1. SrLa3Mn3CrO12 [R3]: r²SCAN + SOC magneto-crystalline anisotropy energy density K_MCA 0.026 MJ/m³, magnetic anisotropy energy (MAE) 0.0094 meV per magnetic atom
2. SnSe (100) [Pnma]/tetragonal BaTiO3 (210) interface: r²SCAN+rVV10 separation work 0.69 J m-2, interfacial dipole 1.78 eV